## cubic ThN(100)/tetragonal BaHfN2(001)
r2SCAN+rVV10 results
shortest distance across: 2.77 Å
interface dipole: 1.68 eV

## orthorhombic Cu2SnTe3(101)/hexagonal Mg(0001)
r2SCAN+rVV10 results
work of separation: 0.947 J/m²
shortest distance across: 2.57 Å
contact potential: 0.715 eV

## rhombohedral LaCuO3(01-12)/hexagonal GaN(11-20)
r2SCAN+rVV10 results
shortest distance across: 1.94 Å
interface dipole: -2.53 eV

## P21/m ZrSe3(101) on I-4 ZnIn2Se4(100)
r2SCAN+rVV10 with HSE06 band edges results
valence offset (film less substrate): 0.703 eV
conduction offset (film less substrate): -0.166 eV